First-principles data

fluorinated bixbyite Y2O3(111), with 9.3 F per nm², recoil ejection of O from the surface, kick along the outward normal to the O atom, which has 3 O-Y bonds to the surface and lies 0.35 Å below the highest atom, 1.94 nm² cell at 0 K
functional: r2SCAN
mean length of its O-Y bonds to the surface before the kick: 2.20 Å
pre-recoil Bader charge Q_B of the O that receives the kick: -1.42 e
pre-recoil average Bader net charge of the yttrium atoms bonded to it: 2.27 e